DFT results

| crystal | system | method | remark | initial-state gallium 1s core-electron binding energy minus its mean value in the film without defects [eV] | change in the atom's initial-state Ga 1s binding energy on introducing the defect [eV] |
|---|---|---|---|---|---|
| amorphous In-Ga mixed oxide with a molar In-to-Ga ratio of 1:5 | Ga atom (bonded to 4 O; 3.29 Å from the defect) at an O vacancy holding one H (charge -1; as H on metal; the missing O was bonded to 1 In and 2 Ga; nearest metals Ga at 1.4 Å, Ga at 1.6 Å, In at 2.4 Å, Ga at 2.8 Å and Ga at 3.4 Å) | DFT (r2SCAN) | not checked against measurements; a learned potential made the glass; metals trap two of the electrons, and in HSE06 such forms are almost never as stable as charge +1; without the cell's charged background, about 0.2 eV higher per unit of positive charge; with the core hole its sign may differ | -0.86 | -0.14 |
| amorphous Ga-Zn mixed oxide with a molar Ga-to-Zn ratio of 5:1 | Ga atom (with a share of the trapped electrons; neighbours O at 1.90, 1.94 and 1.95 Å; H at 2.07 Å; nearest metal Ga at 2.57 Å; 1.61 Å from the defect) at an O vacancy holding one H (charge -1; as H on metal; the missing O was bonded to 3 Ga; nearest metals Ga at 1.6 Å, Ga at 1.7 Å, Ga at 2.2 Å, Ga at 3.2 Å and Ga at 3.3 Å) | DFT (r2SCAN) | not checked against measurements; a learned potential made the glass; metals trap two of the electrons; without the cell's charged background, about 0.2 eV higher per unit of positive charge; with the core hole its sign may differ | 0.18 | -0.02 |
| amorphous oxide with a metal composition of In:Ga:Zn = 2:3:1 | Ga atom (bonded to 4 O; 3.68 Å from the defect) at an O vacancy holding one H (charge -1; as H on metal; the missing O was bonded to 3 In; nearest metals In at 1.8 Å, In at 2.3 Å, In at 2.5 Å, Zn at 2.9 Å and Ga at 3.0 Å) | DFT (r2SCAN) | not checked against measurements; a learned potential made the glass; metals trap two of the electrons, and in HSE06 such forms are almost never as stable as charge +1; without the cell's charged background, about 0.2 eV higher per unit of positive charge; with the core hole its sign may differ | -0.09 | -0.04 |
| amorphous oxide with a metal composition of In:Ga:Zn = 1:4:1 | Ga atom (neighbours O at 1.77, 1.83, 1.85 and 2.10 Å; nearest metal Ga at 2.79 Å; 2.94 Å from the defect) at an O vacancy (charge +2; the missing O was bonded to 3 Ga; nearest metals Ga at 2.3 Å, Ga at 2.3 Å, Ga at 2.9 Å, Zn at 3.0 Å and Ga at 3.0 Å) | DFT (r2SCAN) | not checked against measurements; a learned potential made the glass; includes a lasting rearrangement of the glass; without the cell's charged background, about 0.2 eV higher per unit of positive charge; with the core hole its sign may differ | 0.49 | 0.72 |
| amorphous In-Ga mixed oxide with a molar In-to-Ga ratio of 1:2 | Ga atom (bonded to 4 O; 2.62 Å from the defect) at an O vacancy holding one H (charge +1; as H on metal; the missing O was bonded to 3 Ga; nearest metals Ga at 1.9 Å, Ga at 1.9 Å, Ga at 2.6 Å, In at 3.2 Å and Ga at 3.3 Å) | DFT (r2SCAN) | not checked against measurements; a learned potential made the glass; without the cell's charged background, about 0.2 eV higher per unit of positive charge; with the core hole its sign may differ | 0.09 | -0.10 |
| amorphous Ga-Zn mixed oxide with a molar Ga-to-Zn ratio of 2:1 | Ga atom (bonded to 4 O; 3.98 Å from the defect) at interstitial H (charge +1; as a hydroxyl; nearest metals Zn at 2.3 Å, Ga at 2.4 Å, Zn at 2.8 Å, Ga at 3.0 Å and Ga at 3.1 Å) | DFT (r2SCAN) | not checked against measurements; a learned potential made the glass; without the cell's charged background, about 0.2 eV higher per unit of positive charge; with the core hole its sign may differ | -0.25 | -0.07 |
| Ga2O3 with an amorphous structure | Ga atom (bonded to 4 O; to 5 O without the defect; 2.89 Å from the defect) at an O vacancy holding two H (charge 0; as two H on metals; the missing O was bonded to 3 Ga; nearest metals Ga at 1.7 Å, Ga at 2.1 Å, Ga at 2.9 Å, Ga at 3.2 Å and Ga at 3.5 Å) | DFT (r2SCAN) | not checked against measurements; a learned potential made the glass; with the core hole its sign may differ | 0.65 | 0.39 |
| amorphous In-Ga mixed oxide with a molar In-to-Ga ratio of 2:1 | Ga atom (bonded to 4 O; 3.08 Å from the defect) at interstitial H (charge +1; as a hydroxyl; nearest metals In at 2.4 Å, In at 2.4 Å, In at 3.0 Å, Ga at 3.1 Å and Ga at 3.1 Å) | DFT (r2SCAN) | not checked against measurements; a learned potential made the glass; without the cell's charged background, about 0.2 eV higher per unit of positive charge; with the core hole its sign may differ | 0.16 | -0.13 |